First-principles data

Compound	Space group	Method	Unscreened Drude plasma energy [eV]	Minimum unscreened plasma energy over polarizations [eV]	Lowest plasmon frequency [eV]	Solar absorptivity of the opaque material [%]	Daylight transmittance of a 10 nm film [%]	Hyperbolic bandwidth [eV]
Ba2PdCuP2	P-6m2	r2SCAN	3.29	0.18	11.87	60	49	0.43